Calculated properties

According to mBEEF, Ge substituting for Si in Cr5BSi3 in P63/mcm (1 in 12) has an electronic DOS in a window of about ±0.4 eV centered on the Fermi energy of 0.581 states/eV per atom, a spin polarization near the Fermi level of 2.40 %, a net spin magnetic moment per cell of 20.78 Bohr magnetons and a largest on-site spin moment of 1.379 Bohr magnetons.
At the HSE12s level, Zn on the Fe site in NiFeCaSi2 in I-4m2, tetragonal (1 of 5 replaced) shows an electronic DOS in a window of about ±0.4 eV centered on the Fermi energy of 0.281 states/eV per atom.